DFT-PBEsol run on LaAuS2 (space group P21/m), +1.2% uniaxial strain along [100] finished: computed bandgap energy = 1.4 eV